zinc diarsenide (ZnAs2) [I41/amd]
functional: r²SCAN+rVV10
net magnetization: 0.00 Bohr magnetons per atom